Ag3 Li3 Sn2 (space group #47), Au substitutional on Li (AuLi) (next to 6 Ag, 2 Li and 4 Sn), 1 out of 12; PBEsol; cell length a 4.134 angstrom; unit-cell parameter b 4.197 angstrom; length of lattice vector c 8.065 angstrom; average distance from the dopant site to its 12 nearest neighbors 2.919 angstrom; ΔV/V (per-atom volumes) 0.153 %